r2SCAN gives an In atom (neighbours O at 2.07, 2.10, 2.10, 2.16 and 2.44 Å; nearest metal In at 3.13 Å; 3.77 Å from the defect) at interstitial H (charge +1; as a hydroxyl; nearest metals Ga at 2.6 Å, Zn at 2.7 Å, In at 2.7 Å, In at 3.0 Å and In at 3.0 Å) in melt-quenched amorphous InGaZnO₄ (quench rate 270 K/ps) (remark: such values missed their lab check, which had only other elements; a learned potential made the glass; includes a lasting rearrangement of the glass) a ¹¹⁵In quadrupolar coupling constant C_Q of 88 MHz and an electric-field-gradient (EFG) asymmetry η of 0.50. HSE06 on r2SCAN geometries gives an In atom (neighbours O at 2.07, 2.12, 2.12 and 2.28 Å; H at 1.98 and 2.10 Å; nearest metal Zn at 3.14 Å; 1.98 Å from the defect) at an O vacancy holding two H (charge 0; as two H on metals; the missing O was bonded to 3 In; nearest metals In at 2.0 Å, In at 2.1 Å, In at 2.3 Å, In at 2.8 Å and In at 3.3 Å) in a-In-Zn-O (cation ratio In:Zn = 5:1) (remark: such values missed their lab check, which had only other elements; a learned potential made the glass) a ¹¹⁵In quadrupolar coupling constant C_Q of 228 MHz and an electric-field-gradient (EFG) asymmetry η of 0.37. HSE06 on r2SCAN geometries gives an In atom (with a share of the trapped electrons; neighbours O at 2.10, 2.22, 2.28 and 2.31 Å; nearest metal Ga at 2.90 Å; 1.8 Å from the defect) at an O vacancy (charge 0; the missing O was bonded to 3 In and 1 Ga; nearest metals Ga at 1.5 Å, In at 1.8 Å, In at 2.3 Å, In at 2.8 Å and In at 3.8 Å) in amorphous oxide with a metal composition of In:Ga:Zn = 4:1:1 (remark: such values missed their lab check, which had only other elements; a learned potential made the glass) a ¹¹⁵In quadrupolar coupling constant C_Q of -309 MHz and an electric-field-gradient (EFG) asymmetry η of 0.57. r2SCAN gives an In atom (bonded to 6 O at 2.07 to 2.41 Å) in amorphous oxide with a metal composition of In:Ga:Zn = 2:1:1 (defect-free, quenched sample 5) (remark: such values missed their lab check, which had only other elements; a learned potential made the glass) a ¹¹⁵In quadrupolar coupling constant C_Q of 280 MHz and an electric-field-gradient (EFG) asymmetry η of 0.39. r2SCAN predicts that an In atom (bonded to 5 O; 3.59 Å from the defect) at an O vacancy holding one H (charge -1; as H on metal; the missing O was bonded to 1 In and 3 Zn; nearest metals Zn at 1.6 Å, Zn at 1.8 Å, In at 2.0 Å, Zn at 2.2 Å and Zn at 3.1 Å) in amorphous In-Ga-Zn oxide (In:Ga:Zn = 5:1:6) (remark: such values missed their lab check, which had only other elements; a learned potential made the glass; it may ionize in a larger cell; metals trap two of the electrons, and in HSE06 such forms are almost never as stable as charge +1) has a ¹¹⁵In quadrupolar coupling constant C_Q of -210 MHz and an electric-field-gradient (EFG) asymmetry η of 0.66. HSE06 on r2SCAN geometries gives an In atom (bonded to 4 O and 1 H; to 5 O without the defect; 1.90 Å from the defect) at an O vacancy holding two H (charge +2; as one H on metal and a hydroxyl; the missing O was bonded to 1 In and 3 Zn; nearest metals Zn at 2.0 Å, Zn at 2.0 Å, In at 2.1 Å, Zn at 2.4 Å and Zn at 3.6 Å) in amorphous oxide with a metal composition of In:Ga:Zn = 1:1:2 (remark: such values missed their lab check, which had only other elements; a learned potential made the glass) a ¹¹⁵In quadrupolar coupling constant C_Q of 203 MHz. r2SCAN gives an In atom (bonded to 5 O at 2.08 to 2.32 Å) in amorphous In-Ga-Zn oxide (In:Ga:Zn = 3:2:1) (defect-free, quenched sample 1) (remark: such values missed their lab check, which had only other elements; a learned potential made the glass) a ¹¹⁵In quadrupolar coupling constant C_Q of -291 MHz and an electric-field-gradient (EFG) asymmetry η of 0.27. LAK on r2SCAN geometries gives an In atom (bonded to 5 O; 3.58 Å from the defect) at interstitial H (charge +1; as a hydroxyl; nearest metals In at 2.5 Å, In at 2.5 Å, In at 3.0 Å, In at 3.0 Å and In at 3.0 Å) in amorphous oxide with a metal composition of In:Ga:Zn = 5:1:3 (remark: such values missed their lab check, which had only other elements; a learned potential made the glass) a ¹¹⁵In quadrupolar coupling constant C_Q of 236 MHz. LAK on r2SCAN geometries gives an In atom (bonded to 6 O at 2.14 to 2.50 Å) in amorphous oxide with a metal composition of In:Ga:Zn = 3:1:1 (defect-free, quenched sample 1) (remark: such values missed their lab check, which had only other elements; a learned potential made the glass; the sign means little, as η is near 1) a ¹¹⁵In quadrupolar coupling constant C_Q of 200 MHz. LAK on r2SCAN geometries gives an In atom (bonded to 6 O at 2.10 to 2.32 Å) (the lower in coupling of 2 such) in amorphous In-Ga-Zn oxide (In:Ga:Zn = 10:1:1) (defect-free, quenched sample 2) (remark: such values missed their lab check, which had only other elements; a learned potential made the glass) a ¹¹⁵In quadrupolar coupling constant C_Q of -161 MHz. r2SCAN predicts that an In atom (bonded to 7 O; to 6 O without the defect; 2.79 Å from the defect) at interstitial H (charge -1; as a hydroxyl; nearest metals In at 2.4 Å, In at 2.5 Å, In at 2.6 Å, In at 2.8 Å and In at 3.1 Å) in amorphous In2O3 (remark: such values missed their lab check, which had only other elements; a learned potential made the glass; the structure isn't a minimum in HSE06; metals trap two of the electrons, and in HSE06 such forms are almost never as stable as charge +1; includes a lasting rearrangement of the glass; the sign means little, as η is near 1) has a ¹¹⁵In quadrupolar coupling constant C_Q of 100 MHz and an electric-field-gradient (EFG) asymmetry η of 0.99. HSE06 on r2SCAN geometries gives an In atom (bonded to 5 O; to 6 O without the defect; 3.58 Å from the defect) at interstitial H (charge +1; as a hydroxyl; nearest metals In at 2.5 Å, In at 2.6 Å, In at 2.8 Å, In at 2.9 Å and In at 2.9 Å) in a-In-Ga-O (cation ratio In:Ga = 3:1) (remark: such values missed their lab check, which had only other elements; a learned potential made the glass) a ¹¹⁵In quadrupolar coupling constant C_Q of -161 MHz. LAK on r2SCAN geometries gives an In atom (bonded to 5 O; 3.60 Å from the defect) at interstitial H (charge +1; as a hydroxyl; nearest metals Zn at 2.2 Å, Zn at 2.6 Å, In at 2.6 Å, In at 2.7 Å and In at 2.8 Å) in amorphous oxide with a metal composition of In:Ga:Zn = 4:2:3 (remark: such values missed their lab check, which had only other elements; a learned potential made the glass) a ¹¹⁵In quadrupolar coupling constant C_Q of -156 MHz. r2SCAN predicts that an In atom (bonded to 6 O at 2.08 to 2.32 Å) in amorphous oxide with a metal composition of In:Ga:Zn = 3:1:2 (defect-free, quenched sample 4) (remark: such values missed their lab check, which had only other elements; a learned potential made the glass) has a ¹¹⁵In quadrupolar coupling constant C_Q of -150 MHz and an electric-field-gradient (EFG) asymmetry η of 0.71. HSE06 on r2SCAN geometries gives an In atom (bonded to 6 O; to 5 O without the defect; 2.77 Å from the defect) at interstitial H (charge +1; as a hydroxyl; nearest metals Zn at 2.5 Å, Zn at 2.7 Å, Ga at 2.8 Å, In at 2.8 Å and In at 2.9 Å) in amorphous In-Ga-Zn oxide (In:Ga:Zn = 2:2:1) (remark: such values missed their lab check, which had only other elements; a learned potential made the glass) a ¹¹⁵In quadrupolar coupling constant C_Q of 289 MHz. r2SCAN gives an In atom (bonded to 6 O; 3.89 Å from the defect) at interstitial H (charge -1; as H on metal; nearest metals Zn at 1.6 Å, Ga at 1.8 Å, In at 3.1 Å, Ga at 3.2 Å and Ga at 3.2 Å) in amorphous oxide with a metal composition of In:Ga:Zn = 1:2:1 (remark: such values missed their lab check, which had only other elements; a learned potential made the glass; usually not the lowest form at this charge; the sign means little, as η is near 1) a ¹¹⁵In quadrupolar coupling constant C_Q of 176 MHz and an electric-field-gradient (EFG) asymmetry η of 0.97. LAK on r2SCAN geometries predicts that an In atom (bonded to 6 O; 3.85 Å from the defect) at interstitial H (charge -1; as a hydroxyl; nearest metals Zn at 2.3 Å, In at 2.5 Å, In at 2.6 Å, In at 2.8 Å and In at 2.8 Å) in amorphous In-Zn oxide (In:Zn = 1:1) (remark: such values missed their lab check, which had only other elements; a learned potential made the glass; metals trap two of the electrons, and in HSE06 such forms are almost never as stable as charge +1; includes a lasting rearrangement of the glass) has a ¹¹⁵In quadrupolar coupling constant C_Q of 102 MHz.